P$_8$Se$_{11}$S [#1] was studied in r²SCAN+D3(BJ), where its m$_e$* equals 0.99 mₑ. Within DD-PBE0, Zn$_2$HgMgS$_4$ [#121] is found to have a theoretical largest gap near E$_F$ of 2.877 eV and a theoretical electronic gap between occupied and empty levels of 2.877 eV.